DFT results

Calculations on monoclinic NbSn3S4Se4 (Pm) with r2SCAN meta-GGA (remark: doubtful: it includes the strain energy of another functional's geometry) yield an enthalpy of formation of -0.36 eV atom⁻¹.

With DFT (PBEsol), we obtain for rhombohedral BiIn3O6 (R3) an enthalpy of formation of -1.51 eV atom⁻¹.

With LAK, we obtain for VSiC2 (P3m1) an enthalpy of formation of -0.10 eV atom⁻¹.

Calculations on CuAu-I ordered In0.5Ga0.5As (P-4m2) with PET-MAD-S 1.6+D3(BJ) (machine-learned potential) yield an enthalpy of formation of -0.38 eV atom⁻¹.

Calculations on Pd2GeSi (P21) with SCAN (remark: doubtful: it includes the strain energy of another functional's geometry) yield an enthalpy of formation of -0.39 eV atom⁻¹.

Calculations on rock salt carborundum with PBE+D4 yield an enthalpy of formation of 0.40 eV atom⁻¹. Experimentally, SiC (3C, F-43m) has a formation enthalpy of -62.7 kJ/mol (298 K).

With vdW-DF-C09, we obtain for In2Al2NSb3 (Pmm2) (remark: doubtful: it includes the strain energy of another functional's geometry) an enthalpy of formation of -0.04 eV atom⁻¹.

Calculations on trigonal ordered MoS1.25Se0.75 (P3m1) with PBE+D3(BJ) yield an enthalpy of formation of -0.88 eV atom⁻¹.

With DFT (PBE), we obtain for cubic SnS2O6 (Pa-3) an enthalpy of formation of -1.21 eV atom⁻¹.

With BLYP, we obtain for rhombohedral InGaO3 (R-3) an enthalpy of formation of -1.60 eV atom⁻¹.

Calculations on trigonal Ba2CaSi6 (P-3m1) with PET-OMat-S (machine-learned potential) yield an enthalpy of formation of -0.33 eV atom⁻¹.

Calculations on rhombohedral barium metatitanate (R3m) with DFT (PBE) yield an enthalpy of formation of -3.10 eV atom⁻¹. In experiments on BaTiO3 (P4mm), the formation enthalpy is -1659.8 kJ/mol (298 K).